Computed values

When a tellurium substitutional on copper in chalcopyrite InCuS$_2$ (substitution level 1/8) is calculated with HSE (remark: doubtful: a missing or small moment may come from starting with too little spin, or none), the calculated widest gap in the density of states around E$_F$ is 0.795 eV and the calculated E$_{gap}$ (HOMO-LUMO) is 0.000 eV. In the lab, undoped InCuS2 (chalcopyrite, I-42d) shows a band gap of 1.53 eV (300 K).
When N substituting for S in Y6CuSe3S2 [C2/m] (1 in 8) is calculated with r²SCAN, the unit-cell parameter a is 6.908 Å, the lattice parameter b is 11.96 Å, the unit-cell edge length c is 6.991 Å, the average nearest-neighbor distance at the 6-coordinate dopant site is 2.554 Å and the relative change in mean atomic volume is -1.412 %.
We ran MACE-MPA-0 (machine-learned potential) on Fe2Co3 [R-3m] (remark: not the ground state) and found that its average volume per atom is 11.5 Å³ per atom.
We ran GGA-PBEsol on In$_3$AuCa$_3$Si$_2$ [P$\bar{6}$2m] and found that its DOS near E$_F$ (about ±0.4 eV) is 0.240 states/eV per atom.
When VLaBaO$_4$ [Cmcm] is calculated with GGA-PBEsol, the average volume per atom is 13.8 Å³ per atom.
We ran GGA-PBEsol on MgCa$_2$Te$_2$S [Immm] and found that its directional harmonic mean hole mass ⟨1/m$_h$*⟩⁻¹ is 0.625 m_0 and its 50th-percentile optical transition energy is 4.856 eV.
When Fe$_4$Mo [I4/m] is calculated with PBEsol+DMFT, the largest long-lived d-shell local moment in the paramagnetic state is 1.688 μB and the largest unscreened (instantaneous) d-shell local moment is 2.306 μB.
We ran OFR2 on Al$_4$HgAg$_7$ [C2/m] (dopants on mutually distant sites) and found that its DOS near E$_F$ (about ±0.4 eV) is 0.258 states/eV per atom.